* suspended 2-cation-layer-thick membrane cut parallel to the (101) plane of polar orthorhombic HfO2 (Pmn2_1), indexed on a 3.4 × 5.1 × 3.8 Å cell, bare, faces named by its polarization as cut: r²SCAN+rVV10 (remark: not checked against measurements; the film left that phase as it relaxed, and what it became depends on the search) distance between cation planes 1 and 2, counting from the positively polarised side 2.742 Å